We ran rev-vdW-DF2 on atomic Br on I-precovered Mo(110) (5.3 I/nm²) (supercell area of 1.12 nm²) (remark: the layer rearranges into a higher form than its reference, and a lower one may exist) and found that its minimum bond length from adsorbed-species bromine to surface molybdenum is 2.56 Å.